Computed values

According to one-shot HSE06 on r2SCAN+rVV10 orbitals and geometries, a free-standing (011) slab of polar orthorhombic (Pca21) Hf0.5Zr0.5O2 with 6 cation layers (spontaneous polarization along c, Hf/Zr/Hf/Zr plane sequence, 3 H2O/37 Å² adsorbed on each face, 1 H⁺/37 Å² shifted from the + face to the − face) (remark: not checked against measurements; some molecules are loosely bound and turn easily; sensitive to the arrangement of H; the k-mesh can miss a band edge) has an ionization energy (IE) of the surface toward which the polarization points of 7.26 eV, an ionization energy of the negative polar surface of 7.56 eV, an electron affinity E_vac − E_C on the side with positive bound polarization charge of 1.28 eV, an E_vac − E_CBM at the negative polar face of 1.58 eV and a calculated energy gap (counting any surface states) of 5.98 eV. At the HSE06 on r2SCAN+rVV10 geometries level, an unsupported 6-cation-layer ZrO2 (001) slab cleaved from the tetragonal P42/nmc phase (indexing cell 3.6 Å × 3.6 Å × 5.2 Å, H2O uptake of 2 per 26 Å² per side) (remark: not checked against measurements; the film left that phase as it relaxed, and what it became depends on the search; sensitive to the arrangement of H; the k-mesh can miss a band edge) shows an ionization energy averaged over both surfaces of 7.36 eV, an electron affinity E_vac − E_C (avg. of both sides) of 1.81 eV and a calculated energy gap (counting any surface states) of 5.54 eV. At the HSE06 on r2SCAN+rVV10 geometries level, a substrate-free HfO2 film 6 cation layers thick, cut parallel to the (100) plane of the antipolar Pbca crystal (indexing cell 10.0 Å × 5.2 Å × 5.0 Å, HF uptake of 2 per 26 Å² per side) (remark: not checked against measurements; sensitive to the arrangement of H; the k-mesh can miss a band edge) shows an ionization energy averaged over both surfaces of 8.98 eV, an electron affinity E_vac − E_C (avg. of both sides) of 2.75 eV and a calculated energy gap (counting any surface states) of 6.23 eV.